Calculated properties

VTe2 (vanadium ditelluride) (P-6m2) by mBEEF -> total magnetic moment per atom 0.33 μB/atom
manganese magnesium germanide (MnMgGe) (I4mm) by PBEsol -> total magnetic moment per atom 0.31 μB/atom